{"formula": "CuPt", "sg": "#187", "xc": "PBE", "remark": "doubtful", "density of states within about 0.2 eV of the Fermi level [states/eV per atom]": 0.441}